crystal, symmetry, system, theory, remark, peak thermoelectric power factor per relaxation time at 300 K [×10¹⁰ W/(m K² s)], peak thermoelectric power factor per relaxation time at 600 K [×10¹⁰ W/(m K² s)], peak thermoelectric power factor per relaxation time at 900 K [×10¹⁰ W/(m K² s)]
SmMgGa, P-62m, electrons, r²SCAN + SOC, "The undoped crystal's own electrons and holes change the coefficient by 10 μV/K or more up to 10²¹ per cm³ at 300 K, up to 10²¹ at 600 K and up to 10²¹ at 900 K, and the second set's often at heavier doping and lower temperature too. Those values hang on the overlap, and on giving electrons and holes the same relaxation time. r2SCAN can close a real gap. In the DFT code and without spin-orbit coupling, HSE06 gives these bands no gap", 7.3, 21, 27
AgGaMg2S4, "I-42m, no. 121", electrons, HSE06 + SOC, -, 2.0, 5.5, 9.7